At the r²SCAN level, Na2AuGaF6 in C2/m (under biaxial strain of +0.5% in the (100) plane) shows a strain energy Es of -0.076 meV per atom and a half-trace of the in-plane stress tensor (compression negative) of 0.272 GPa.